tetragonal TaNbIr2 [P4/mmm] by DFT-r2SCAN -> unscreened free-electron (Drude) plasma energy 7.38 eV, smallest principal Drude plasma energy ħω_p 6.87 eV, first (lowest) plasmon energy 13.56 eV, total solar absorptance of an opaque surface 37 %, fraction of daylight transmitted by a 10-nm-thick film 16 %, width of the hyperbolic frequency range 0.00 eV
rhombohedral La8As3Se5 [R-3m] by r2SCAN+rVV10 -> occupied As 4p band centre relative to EF -2.68 eV, number of 4p electrons per selenium atom in filled states 4.5, occupied Se 4p band centre relative to EF -4.30 eV
orthorhombic NbV4Ga [Cmmm] by DFT-r2SCAN -> density of electronic states at εF 0.88 per eV per atom
tetragonal La4SbTe3 [I4/mmm] by r2SCAN+rVV10 -> unscreened free-electron (Drude) plasma energy 4.36 eV, smallest principal Drude plasma energy ħω_p 4.11 eV, first (lowest) plasmon energy 10.63 eV, total solar absorptance of an opaque surface 58 %, fraction of daylight transmitted by a 10-nm-thick film 63 %, width of the hyperbolic frequency range 0.00 eV
Ca2PdIn3 [P63/mmc] by DFT-r2SCAN -> width of the hyperbolic frequency range 0.00 eV, average interband dielectric loss factor ε″ over the 800–2500 nm band 40
orthorhombic ErRuSi [Pnma] by DFT-r2SCAN -> reflectance at 450 nm 44 %, reflectance at 550 nm 46 %, reflectance at 633 nm 49 %, reflectance at 650 nm 50 %
monoclinic Mg2NiSn2 [C2/m] by DFT-r2SCAN -> L* 79, a* value -1, b* -1, C* 2
tetragonal V4Cr3Pt [P4/mmm] by DFT-r2SCAN -> Curie point 1520 K, magnetic ordering temperature in the mean-field approximation 2220 K, Weiss constant θ -4690 K, spin wave (SW) bandwidth WSW 831 meV
orthorhombic La2YRu [Pnma] by DFT-r2SCAN -> real part of the dielectric function at 633 nm -1.2, ε2 at 633 nm 23
orthorhombic EuNbO3 by DFT-r2SCAN -> number of 5d electrons per europium atom in filled states 0.8, occupied Eu 5d band centre relative to EF -6.43 eV, number of 4f electrons per europium atom in filled states 6.9, occupied Eu 4f band centre relative to EF -0.64 eV, number of 4d electrons per niobium atom in filled states 2.9, occupied Nb 4d band centre relative to EF -5.45 eV
orthorhombic RaSiO3 [P2_12_12_1] by DFT-r2SCAN -> E_above_hull 0.0 meV per atom, energy of cohesion 6.10 eV atom⁻¹, mass density 5.88 g/cm³, spin-orbit-corrected formation energy per atom -3.169 eV atom⁻¹
monoclinic Cu2MoO5 [C2/m] by DFT-r2SCAN -> ΔEf -1.40 eV atom⁻¹
KGeSe3 [P-1] by r2SCAN+rVV10 -> V/N 28.9 A^3/atom
tetragonal Ni12Pt3Zn [P4/mmm] by DFT-r2SCAN -> μ0M 0.60 T, spin polarization P at the Fermi energy -69 %
orthorhombic Ti3Nb2Mo3 [Immm] by DFT-r2SCAN -> number of 3d electrons per titanium atom in filled states 2.8, occupied Ti 3d band centre relative to EF -1.45 eV, number of 4d electrons per niobium atom in filled states 4.3, occupied Nb 4d band centre relative to EF -1.87 eV, number of 4d electrons per molybdenum atom in filled states 5.4, occupied Mo 4d band centre relative to EF -1.78 eV
monoclinic ScVO4 [C2/m] by r2SCAN shifted to the HSE06 gap -> n (λ = 589 nm, E at 21° to c) 2.15, refractive index for 589 nm light polarised at an angle of 37° to the a-axis 2.31, refractive index for 589 nm light polarised parallel to the b-axis 2.36